Calculated properties

crystal & system & theory & remark & Cu 2p3/2 BE (vs. E_F, one-point calibration to experiment) [eV] & XPS chemical shift of Cu 2p3/2 from the substrate component [eV] & Cu 2p3/2 BE shift from the substrate line (initial-state part only) [eV] & Cu 2p3/2 final-state shift vs. the substrate line [eV] \\
\hline
bare Cu(111) & surface Cu atom (bonded to 9 Cu, and to Al and Cl of the adsorbate; 0.1 Å above the adsorbate-free surface's top heavy atom) beside reacted Al2Cl6 (split into Al2Cl5 (on Cu) and Cl (on Cu)), coverage 1.14 per nm² & r²SCAN ΔSCF on r²SCAN+rVV10 geometries & its lab check passed, but had no case like this; other products may be lower & 932.73 & -0.07 & -0.13 & 0.06 \\